Calculated properties

crystal	symmetry	theory	result
HfScSe3	C2/m	DFT-r2SCAN	nearest neighbours (Hf–Se) 2.64 Å; nearest neighbours (Sc–Se) 2.67 Å
GaRu4Sc3	P4/mmm	DFT-r2SCAN	wavelength (dip in reflectance) 570 nm; reflectance (dip in reflectance) 35 %
Sc2TaAl9	P4/mmm	DFT-r2SCAN	resistivity times mean free path along worst axis 14.0 ×10⁻¹⁶ Ω m²
PdLiNaF5	C2/c	DFT-HSE06	sizes of the largest moments within atomic spheres (Pd) 0.60 μB
SnRh2P	Pmmn	DFT-r2SCAN	states at the Fermi level 0.43 per eV per atom
Sn2PaTl2S6	C2/m	r²SCAN+rVV10	colour CIELAB (L*) 59; colour CIELAB (a*) 7; colour CIELAB (b*) -10; colour CIELAB (C*) 12
Hf6Ga2As	P-62m	DFT-r2SCAN	volume 19.5 Å³/atom
Y3PN5	I4/mcm	DFT-r2SCAN	states at the Fermi level per eV per atom of its element (Y 4d) 0.11; states at the Fermi level per eV per atom of its element (P 3p) 0.012; states at the Fermi level per eV per atom of its element (N 2p) 0.64